{"compound": "ordered Bi2S0.5Te2.5", "space_group": "Cm", "system": "+0.75% shear strain between [010] and [001]", "method": "HSEsol", "calculated smallest direct gap [eV]": 0.818}
{"compound": "IrAgNi2Al4 intermetallic", "space_group": "R-3m", "method": "PET-OMat-S (machine-learned potential)", "bulk modulus [GPa]": 154}
{"compound": "Ta4ZrC4", "space_group": "I4/m", "method": "DFT (r2SCAN)", "density of states within about 0.2 eV of the Fermi level [states/eV per atom]": 0.412}
{"compound": "C7H8N2O2", "space_group": "Cc", "method": "r2SCAN+rVV10", "remark": "doubtful: it includes the strain energy of another functional's geometry", "formation energy [eV per atom]": -0.17}
{"compound": "MnMo7 intermetallic", "space_group": "P4/mmm", "system": "+0.8% biaxial strain in the (100) plane", "method": "DFT-PBEsol", "density of states within about 0.2 eV of the Fermi level [states/eV per atom]": 0.854, "spin polarisation near the Fermi level [%]": 32.98, "largest spin moment on one atom [μB]": 1.859, "energy relative to the unstrained cell [meV/atom]": 2.126, "mean in-plane stress, positive in tension [GPa]": 3.169}
{"compound": "FePt2Zn intermetallic", "space_group": "Pmmm", "system": "spins parallel", "method": "HISS", "net magnetic moment [μB per atom]": 0.92}
{"compound": "Mg3Co4Ga intermetallic", "space_group": "P4/mmm", "method": "MACE-MPA-0 (machine-learned potential)", "shear modulus (Hill average) [GPa]": 42.85, "Young's modulus (Hill average) [GPa]": 112.3, "elastic constant C11 [GPa]": 136.3, "elastic constant C12 [GPa]": 81.05, "elastic constant C13 [GPa]": 87.62, "elastic constant C33 [GPa]": 107.1}
{"compound": "Cd2Pb3S3Se2", "space_group": "Imm2", "method": "hybrid DFT (HSE06)", "calculated band gap [eV]": 0.88}